Calculated properties

CrSeBr in P3m1 | rVV10 | hole eff. mass (directional harmonic avg.) 1.157 m_e | G_Hill 17.48 GPa | E_Hill 44.62 GPa | c11 95.83 GPa | c12 25.58 GPa | c13 14.84 GPa